{"compound": "Ca₂La₂Pd₂CuAg", "space_group": "Cm", "method": "rev-vdW-DF2", "density of states within about 0.2 eV of the Fermi level [states/eV per atom]": 0.688}
{"compound": "HgZn₅Te₆", "space_group": "P3m1", "method": "SevenNet-l3i5 (machine-learned potential)", "formation energy [eV per atom]": -0.4}